First-principles data

crystal & symmetry & system & method & band gap of the r2SCAN+U run from which G0W0 starts [eV] \\
\hline
CoGeNi4O8 & F-43m & start: r²SCAN+U & DFT (r2SCAN+U) & 0.55 \\
Mn4O5V & I4/m & start: r²SCAN+U & DFT (r2SCAN+U) & 0.97 \\